* GaN, Ag_Ga, charge -1, spin 1/2, about C3v symmetry, nucleus: N with 4 Ga at 1.94 to 1.96 Å, 3.04 Å from the atom with the most spin, mean of 3 alike: DD-PBE0 on HSE06 geometries ¹⁴N Fermi contact hyperfine constant 2.94 MHz, dipolar hyperfine coupling T of ¹⁴N (A∥ = A_iso + 2T) 1.15 MHz, ¹⁴N quadrupole coupling constant e²qQ/h 0.08 MHz, spin density integrated over the atom's Voronoi cell 0.020 electrons